Calculated properties

When the reaction Ru(tmm)(CO)3 → Ru(tmm)(CO)2* + CO* (Ru(tmm)(CO)3 = tricarbonyl(trimethylenemethane)ruthenium) at a full inhibitor layer of benzotriazole (bound by benzotriazole → C6H5N3*; 1.9 per nm²), less one molecule per cell, on bare Ru(0001) (1.57 nm² cell, gas at 10 Pa) is calculated with transition-state theory on optB88-vdW//r2SCAN+rVV10 (remark: not checked against measurements; with estimated vibrations), the base-10 logarithm of the reverse rate coefficient in s⁻¹ at 250 °C is 10.9 and the log10 of the forward rate per site in s⁻¹ at 250 °C, ignoring the reverse reaction is 4.2.
We ran scalar-relativistic ωB97M-V on an isolated system of one neutral palladium atom and one neutral bismuth atom (lowest electronic state found, spin-unrestricted) (remark: unlike r2SCAN's) and found that its number of spin-up minus spin-down electrons with the atoms 0.6 Å apart is 3, its number of spin-up minus spin-down electrons with the atoms 1.3 Å apart is 1 and its number of spin-up minus spin-down electrons with the atoms 2.2 Å apart is 3.
When SiCl2 adsorbed on Ni/Si-terminated NiSi(010) (axes b < a < c) is calculated with detailed balance with unit sticking on optB88-vdW//rev-vdW-DF2 (remark: the same calculation in rev-vdW-DF2 missed its lab check on binding energies), the log10 k_des (s⁻¹) at 200 °C is -9.6, the log10 k_des (s⁻¹) at 300 °C is -4.9 and the log10 k_des (s⁻¹) at 400 °C is -1.7.
We ran DFT-PBEsol on Sb_6/c-TaN(100) (clean surface, distorted cubic substrate) (unreacted with the surface) (remark: the same calculation in r2SCAN+rVV10 missed its lab check; a soft, vacancy-free slab, unlike the real crystal) and found that its energy of the heaped or upright form less the flat-lying form is 0.78 eV.